Within r²SCAN, a (10-10)-oriented surface of trigonal SrCu2GeS4 (P3221, #154) (S termination above Cu, from the bulk band edges) is found to have an EA of 3.4 eV.
Within r²SCAN with HSE06 band edges, Mg incorporated on the Pr sublattice in monoclinic LiPrO2 (lithium praseodymium oxide) (P21/c, #14) (remark: 4f levels left out) is found to have an ε(0/−) − E_v of 0.83 eV and an E_c − ε(0/−) of 4.13 eV.